First-principles data

Compound & Symmetry & System & Method & Remark & Result \\
\hline
dibismuth tetroxide & P4$_2$/mnm & initial structure: rutile & optB88-vdW & - & E$_{form}$ -1.07 eV per atom \\
C$_{12}$H$_{24}$N$_2$S$_2$ & P$\bar{1}$ & at p = 1.5 GPa & r2SCAN+rVV10 & - & electron effective mass 3.14 m₀ \\
CuGaSeS & P$\bar{4}$ & - & PET-MAD-S 1.6 (machine-learned potential) & without LO-TO splitting & maximum zone-center phonon frequency (no LO-TO splitting) 338 cm^-1 \\
FeNi$_2$Te$_4$ & C2/m & biaxially strained by +0.5% in the (100) plane & DFT-PBEsol & - & a-axis length 12.22 Å; unit-cell parameter b 3.889 Å; c 6.625 Å; theoretical density 8.417 g/cm³; average nearest-neighbor distance 2.554 Å; shortest Ni–neighbor distance in the first coordination shell 2.546 Å \\